DFT results

We ran HSE12s on a sheet of B2O9S2 and found that its valence band maximum below the vacuum level is 11.32 eV. When CaLa2O6Zr(10-10) surface in R-3, #148 (5.2 Å slab) is calculated with HISS+SOC, the valence band maximum below the vacuum level is 6.16 eV. When AlAsIn2Sb2(100) surface in I-4m2, #119 (6.6 Å slab) is calculated with r²SCAN, the valence band maximum below the vacuum level is 4.92 eV. We ran HSE on the (001) surface of AgPbAsS3 in P21/c (3.6 Å film) and found that its valence band maximum below the vacuum level is 5.68 eV. We ran LDA on a sheet of platinum disulfide in Pbca, #61 (1 layer thick) and found that its valence band maximum below the vacuum level is 5.89 eV. When BrCl4Na5(010) surface in C2/m, #12 (8.0 Å slab) is calculated with r2SCAN+D3(BJ), the valence band maximum below the vacuum level is 6.48 eV. We ran LDA on PRbZn(11-20) surface in P63/mmc, #194 (8.1 Å slab) and found that its valence band maximum below the vacuum level is 3.51 eV. We ran LDA on sodium bifluoride(001) surface in Pnnm, #58 (6.9 Å slab) and found that its valence band maximum below the vacuum level is 8.44 eV.